Simulation summary

| Compound | System | Functional | Remark | Segregation energy from a substitutional site in bulk NiAl (negative if bound) [eV] |
|---|---|---|---|---|
| Co substituting for Ni at the NiAl(110)/Si-terminated 3C-SiC(111) coincidence interface | substituting on the most compressed Ni site, one solute atom per 1.16 nm², matched at 10:14 surface cells, rotated by 10.9°, SiC strained by 1.4% and -0.6% | r2SCAN | not checked against measurements; an idealized interface, with no sites tried inside the SiC | -0.05 |
| W substituting for Al at the coincidence interface of NiAl(110) with O-terminated α-quartz SiO2(0001) | substituting for Al 1.0 Å from the interface plane, one solute atom per 1.74 nm², matched at 15:8 surface cells, rotated by 30°, SiO2 strained by 2.9% and 0.8% | r2SCAN | not checked against measurements; an idealized interface, with no sites tried inside the SiO2; the partner has distorted | -0.30 |
| Ru substituting for Al at the Σ9 (221)[1-10] symmetric tilt grain boundary in CsCl-type NiAl | substituting for Al 0.2 Å from the boundary plane, one solute atom per 0.74 nm² | r2SCAN | not checked against measurements | -0.61 |